DFT results

- CoPt6Cu (Fm-3m): DFT-r2SCAN per-atom electron population of the occupied Co(3d) states 7.5, EF-referenced center of mass of the occupied Co 3d partial DOS -2.81 eV, per-atom electron population of the occupied Pt(5d) states 9.0, EF-referenced center of mass of the occupied Pt 5d partial DOS -3.53 eV, per-atom electron population of the occupied Cu(3d) states 9.7, EF-referenced center of mass of the occupied Cu 3d partial DOS -2.20 eV
- KCuS (Pnma), Mn on the Cu site (Mn_{Cu}), growth conditions giving the lowest defect formation energy: r2SCAN+rVV10 with HSE06 band edges formation energy at the VBM for charge state +1 0.78 eV
- PtSn4 on GaN(0001): DFT-r2SCAN energy per unit interface area 1.27 J m-2
- rhombohedral SmOF, Sm self-interstitial (Sm_{i}), growth conditions giving the lowest defect formation energy: r2SCAN with HSE06 band edges formation energy at the VBM for charge state +1 -0.34 eV
- Mg6TiO8 (Fm-3m), Nb on the Ti site (Nb_{Ti}): r2SCAN with HSE06 band edges (remark: further charges may be stable) classical NMP hole-capture barrier (initial charge state 0) 2.88 eV
- Zn5Te4Se (P3m1), mobile holes (h⁺): r2SCAN with spin–orbit coupling (remark: The undoped crystal's own electrons and holes change the coefficient by 10 μV/K or more up to 10¹⁸ per cm³ at 900 K, and the second set's often at heavier doping and lower temperature too. Those values hang on the gap, and on giving electrons and holes the same relaxation time. r2SCAN usually makes a gap too narrow. HSE06 gives these bands a gap of 1.22 eV) (PF/τ)_max (300 K, abs(S) ≥ 100 μV/K) 1.4 ×10¹⁰ W/(m K² s), (PF/τ)_max (600 K, abs(S) ≥ 100 μV/K) 7.2 ×10¹⁰ W/(m K² s), (PF/τ)_max (900 K, abs(S) ≥ 100 μV/K) 17 ×10¹⁰ W/(m K² s)
- Ti2FeCoIr2In2 (P-4m2): DFT-r2SCAN EFG tensor eigenvalue Vzz for Fe -1.93 ×10²¹ V/m²
- C5H8Cl3MnNO (P21/c): r2SCAN with spin–orbit coupling magnetocrystalline anisotropy coefficient 0.025 MJ/m³, magnetocrystalline energy 0.035 meV per magnetic atom
- TlBe2F5 (C2/c), n-type carriers: r2SCAN with spin–orbit coupling thermoelectric power (TEP) at 900 K with doping of 1e+21 per cubic centimetre -72 uV/K
- LiTaO2 (P63/mmc), N on the O site (N_{O}), growth conditions giving the lowest defect formation energy: r2SCAN with HSE06 band edges (remark: further charges may be stable) defect formation energy at mid-gap 0.17 eV
- PbAlIO6 (P312): DFT-r2SCAN √⟨u_c²⟩ of O at 298 K 0.092 Å, r.m.s. amplitude of thermal vibration of O transverse to the c-axis at T = 298 K 0.081 Å
- Rb6AgCl8 (R-3): DFT-HSE06 magnitude of the largest Ag magnetic moment within atomic spheres 0.42 Bohr magnetons